Within r²SCAN, an O atom (bonded to 1 Ga and 2 Zn; 2.76 Å from the defect) at interstitial H (charge -1; as H on metal; nearest metals Ga at 1.5 Å, Ga at 2.6 Å, Zn at 2.9 Å, Zn at 3.0 Å and Ga at 3.1 Å) in Ga-Zn-O in the amorphous phase (Ga:Zn at. ratio 1:2) (remark: not checked against measurements; a learned potential made the glass; usually not the lowest form at this charge; includes a lasting rearrangement of the glass; without the cell's charged background, about 0.2 eV higher per unit of positive charge; with the core hole its sign may differ) is found to have an initial-state O 1s binding-energy shift (relative to its element's mean in the defect-free film) of -0.57 eV and an initial-state O 1s binding-energy shift (relative to the same atom without the defect) of -0.45 eV.

Within r²SCAN, an O atom (neighbours Ga at 1.85 Å (which has 4 O), Ga at 1.90 Å (4 O), Zn at 1.92 Å (4 O); 2.28 Å from the defect) at an O vacancy (charge 0; the missing O was bonded to 1 In, 1 Ga and 2 Zn; nearest metals In at 1.5 Å, Zn at 1.8 Å, Ga at 2.0 Å, Zn at 2.5 Å and Ga at 3.6 Å) in amorphous In-Ga-Zn oxide (In:Ga:Zn = 1:3:2) (remark: not checked against measurements; a learned potential made the glass; with the core hole its sign may differ) is found to have an initial-state O 1s binding-energy shift (relative to its element's mean in the defect-free film) of 0.21 eV and an initial-state O 1s binding-energy shift (relative to the same atom without the defect) of 0.65 eV.

Within r²SCAN, an O atom (bonded to 3 In and 1 Ga; 3.49 Å from the defect) at an O vacancy (charge 0; the missing O was bonded to 3 Ga; nearest metals Ga at 1.5 Å, Ga at 1.6 Å, Ga at 2.4 Å, In at 3.4 Å and Ga at 3.4 Å) in In-Ga-O in the amorphous phase (In:Ga at. ratio 1:1) (remark: not checked against measurements; a learned potential made the glass; with the core hole its sign may differ) is found to have an initial-state O 1s binding-energy shift (relative to its element's mean in the defect-free film) of 0.55 eV and an initial-state O 1s binding-energy shift (relative to the same atom without the defect) of -0.09 eV.

An O atom (bonded to 4 Zn; 3.32 Å from the defect) at interstitial H (charge -1; as a hydroxyl; nearest metals Zn at 2.3 Å, Zn at 2.3 Å, Zn at 2.4 Å, Zn at 2.6 Å and Zn at 2.9 Å) in amorphous Ga-Zn oxide (Ga:Zn = 1:5) was studied in r²SCAN (remark: not checked against measurements; a learned potential made the glass; it may ionize in a larger cell; metals trap two of the electrons, and in HSE06 such forms are almost never as stable as charge +1; includes a lasting rearrangement of the glass; without the cell's charged background, about 0.2 eV higher per unit of positive charge; with the core hole its sign may differ), where its initial-state O 1s binding-energy shift (relative to its element's mean in the defect-free film) equals -0.26 eV and its initial-state O 1s binding-energy shift (relative to the same atom without the defect) equals 0.05 eV.

An O atom (bonded to 1 In and 3 Zn; 3.05 Å from the defect) at an O vacancy (charge +2; the missing O was bonded to 1 In and 3 Zn; nearest metals Zn at 2.3 Å, Zn at 2.3 Å, Zn at 2.5 Å, In at 2.5 Å and Zn at 3.1 Å) in amorphous In-Zn oxide (In:Zn = 1:3) was studied in r²SCAN (remark: not checked against measurements; a learned potential made the glass; includes a lasting rearrangement of the glass; without the cell's charged background, about 0.2 eV higher per unit of positive charge; with the core hole its sign may differ), where its initial-state O 1s binding-energy shift (relative to its element's mean in the defect-free film) equals 0.14 eV and its initial-state O 1s binding-energy shift (relative to the same atom without the defect) equals 0.10 eV.

Within r²SCAN, an O atom (bonded to 1 In and 2 Ga; 3.22 Å from the defect) at an O vacancy (charge 0; the missing O was bonded to 3 Ga; nearest metals Ga at 1.5 Å, Ga at 1.7 Å, Ga at 1.9 Å, Ga at 3.6 Å and Ga at 3.6 Å) in In-Ga-O in the amorphous phase (In:Ga at. ratio 1:5) (remark: not checked against measurements; a learned potential made the glass; with the core hole its sign may differ) is found to have an initial-state O 1s binding-energy shift (relative to its element's mean in the defect-free film) of -0.09 eV and an initial-state O 1s binding-energy shift (relative to the same atom without the defect) of -0.03 eV.

An O atom (of a hydroxyl; neighbours In at 2.14 Å (which has 5 O), In at 2.18 Å (6 O), In at 2.59 Å (6 O); H at 1.003 Å; 1.0 Å from the defect) at interstitial H (charge -1; as a hydroxyl; nearest metals In at 2.6 Å, In at 2.6 Å, In at 2.6 Å, Ga at 2.7 Å and Zn at 2.9 Å) in amorphous indium gallium zinc oxide with an atomic ratio of In:Ga:Zn = 5:1:6 was studied in r²SCAN (remark: not checked against measurements; a learned potential made the glass; it may ionize in a larger cell; metals trap two of the electrons, and in HSE06 such forms are almost never as stable as charge +1; includes a lasting rearrangement of the glass; without the cell's charged background, about 0.2 eV higher per unit of positive charge; with the core hole its sign may differ), where its initial-state O 1s binding-energy shift (relative to its element's mean in the defect-free film) equals 0.67 eV and its initial-state O 1s binding-energy shift (relative to the same atom without the defect) equals 1.26 eV.

Within r²SCAN, an O atom (bonded to 2 In and 2 Zn; 3.72 Å from the defect) at an O vacancy (charge 0; the missing O was bonded to 1 Ga and 2 Zn; nearest metals Zn at 1.6 Å, Ga at 1.6 Å, Zn at 2.1 Å, Zn at 3.3 Å and Ga at 3.3 Å) in amorphous indium gallium zinc oxide with an atomic ratio of In:Ga:Zn = 1:1:2 (remark: not checked against measurements; a learned potential made the glass; includes a lasting rearrangement of the glass; with the core hole its sign may differ) is found to have an initial-state O 1s binding-energy shift (relative to its element's mean in the defect-free film) of -0.33 eV and an initial-state O 1s binding-energy shift (relative to the same atom without the defect) of -0.17 eV.

An O atom (neighbours Ga at 1.83 Å (which has 4 O), In at 2.08 Å (6 O), In at 2.12 Å (5 O); 2.74 Å from the defect) at interstitial H (charge -1; as H on metal; nearest metals Zn at 1.6 Å, In at 2.4 Å, Ga at 2.9 Å, In at 3.0 Å and In at 3.0 Å) in amorphous indium gallium zinc oxide with an atomic ratio of In:Ga:Zn = 4:1:1 was studied in r²SCAN (remark: not checked against measurements; a learned potential made the glass; usually not the lowest form at this charge; without the cell's charged background, about 0.2 eV higher per unit of positive charge; with the core hole its sign may differ), where its initial-state O 1s binding-energy shift (relative to its element's mean in the defect-free film) equals -0.34 eV and its initial-state O 1s binding-energy shift (relative to the same atom without the defect) equals -0.68 eV.

Within r²SCAN, an O atom (bonded to 2 In, 1 Ga and 1 Zn; 3.33 Å from the defect) at an O vacancy (charge 0; the missing O was bonded to 2 Ga and 1 Zn; nearest metals Ga at 1.5 Å, Ga at 1.7 Å, Zn at 2.1 Å, Ga at 3.2 Å and In at 3.5 Å) in amorphous indium gallium zinc oxide with an atomic ratio of In:Ga:Zn = 10:1:1 (remark: not checked against measurements; a learned potential made the glass; it may ionize in a larger cell; with the core hole its sign may differ) is found to have an initial-state O 1s binding-energy shift (relative to its element's mean in the defect-free film) of -0.15 eV and an initial-state O 1s binding-energy shift (relative to the same atom without the defect) of -0.09 eV.

An O atom (bonded to 2 Ga and 1 Zn; to 2 Ga without the defect; 2.66 Å from the defect) at interstitial H (charge -1; as H on metal; nearest metals Zn at 1.6 Å, Ga at 1.8 Å, Ga at 2.9 Å, Zn at 3.1 Å and Zn at 3.2 Å) in Ga-Zn-O in the amorphous phase (Ga:Zn at. ratio 2:1) was studied in r²SCAN (remark: not checked against measurements; a learned potential made the glass; usually not the lowest form at this charge; without the cell's charged background, about 0.2 eV higher per unit of positive charge; with the core hole its sign may differ), where its initial-state O 1s binding-energy shift (relative to its element's mean in the defect-free film) equals -0.32 eV and its initial-state O 1s binding-energy shift (relative to the same atom without the defect) equals 0.05 eV.

An O atom (bonded to 1 In and 2 Ga; 2.68 Å from the defect) at an O vacancy with one H 3.0 Å away (charge -1; as H on metal; the missing O was bonded to 2 Ga and 1 Zn; the metals nearest to the vacant site are Zn at 1.8 Å, In at 2.0 Å, In at 2.5 Å, Ga at 3.3 Å and Ga at 3.5 Å) in amorphous indium gallium zinc oxide with an atomic ratio of In:Ga:Zn = 2:3:1 was studied in r²SCAN (remark: not checked against measurements; a learned potential made the glass; metals trap two of the electrons, and in HSE06 such forms are almost never as stable as charge +1; includes a lasting rearrangement of the glass; without the cell's charged background, about 0.2 eV higher per unit of positive charge; with the core hole its sign may differ), where its initial-state O 1s binding-energy shift (relative to its element's mean in the defect-free film) equals 0.20 eV and its initial-state O 1s binding-energy shift (relative to the same atom without the defect) equals -0.19 eV.

Within r²SCAN, an O atom (bonded to 2 In and 1 Zn; 3.67 Å from the defect) at interstitial H (charge +1; as a hydroxyl; nearest metals Ga at 2.5 Å, In at 2.6 Å, In at 2.6 Å, In at 2.9 Å and In at 3.1 Å) in amorphous indium gallium zinc oxide with an atomic ratio of In:Ga:Zn = 5:1:3 (remark: not checked against measurements; a learned potential made the glass; without the cell's charged background, about 0.2 eV higher per unit of positive charge; with the core hole its sign may differ) is found to have an initial-state O 1s binding-energy shift (relative to its element's mean in the defect-free film) of -0.71 eV and an initial-state O 1s binding-energy shift (relative to the same atom without the defect) of 0.36 eV.

Within r²SCAN, an O atom (bonded to 2 In, 1 Ga and 1 Zn; 3.09 Å from the defect) at interstitial H (charge -1; as a hydroxyl; nearest metals Zn at 2.4 Å, In at 2.5 Å, Zn at 2.6 Å, Zn at 3.0 Å and In at 3.0 Å) in amorphous indium gallium zinc oxide with an atomic ratio of In:Ga:Zn = 2:1:2 (remark: not checked against measurements; a learned potential made the glass; it may ionize in a larger cell; metals trap two of the electrons, and in HSE06 such forms are almost never as stable as charge +1; includes a lasting rearrangement of the glass; without the cell's charged background, about 0.2 eV higher per unit of positive charge; with the core hole its sign may differ) is found to have an initial-state O 1s binding-energy shift (relative to its element's mean in the defect-free film) of 0.47 eV and an initial-state O 1s binding-energy shift (relative to the same atom without the defect) of -0.20 eV.

Within r²SCAN, an O atom (bonded to 1 Ga and 3 Zn; 3.63 Å from the defect) at an O vacancy holding one H (charge -1; as H on metal; the missing O was bonded to 2 Ga and 2 Zn; nearest metals Ga at 1.1 Å, Ga at 1.7 Å, Zn at 2.3 Å, Zn at 2.4 Å and Zn at 3.5 Å) in amorphous Ga-Zn oxide (Ga:Zn = 1:1) (remark: not checked against measurements; a learned potential made the glass; metals trap two of the electrons; without the cell's charged background, about 0.2 eV higher per unit of positive charge; with the core hole its sign may differ) is found to have an initial-state O 1s binding-energy shift (relative to its element's mean in the defect-free film) of 0.22 eV and an initial-state O 1s binding-energy shift (relative to the same atom without the defect) of -0.03 eV.

Within r²SCAN, an O atom (bonded to 3 In and 1 Ga; to 2 In and 2 Ga without the defect; 3.52 Å from the defect) at an O vacancy holding one H (charge -1; as H on metal; the missing O was bonded to 2 In and 2 Ga; nearest metals Ga at 1.8 Å, In at 2.3 Å, In at 2.6 Å, Ga at 3.4 Å and Ga at 3.5 Å) in In-Ga-O in the amorphous phase (In:Ga at. ratio 3:1) (remark: not checked against measurements; a learned potential made the glass; the structure isn't a minimum in HSE06; it may ionize in a larger cell; metals trap two of the electrons, and in HSE06 such forms are almost never as stable as charge +1; includes a lasting rearrangement of the glass; without the cell's charged background, about 0.2 eV higher per unit of positive charge; with the core hole its sign may differ) is found to have an initial-state O 1s binding-energy shift (relative to its element's mean in the defect-free film) of -0.10 eV and an initial-state O 1s binding-energy shift (relative to the same atom without the defect) of -0.35 eV.